First-principles data

Calculations on FeGe2 [Fmmm] (at 5 GPa) with PBEsol yield an electronic density of states near the Fermi level (within about 0.4 eV) of 0.465 states/eV per atom and a largest on-site spin moment of 1.197 Bohr magnetons. In experiments on FeGe2 (I4/mcm) at ambient pressure, the ordered moment is 1 μB (for Fe, 4.2 K, approximate).